K2TaNbO6 (Imm2) by hybrid DFT (HSE06) => volume 12.8 Å³ per atom